DFT results

Crystal; Case; Method; Remark; Quadrupole coupling C_Q of ¹⁷O [MHz]
amorphous InGaZnO4 (cooled at 270 K/ps); O atom (bonded to 1 In, 2 Ga and 1 Zn at 1.91 to 2.34 Å), defect-free, quenched sample 4; LAK on r²SCAN geometries; "such values missed their lab check; a learned potential made the glass"; 2.19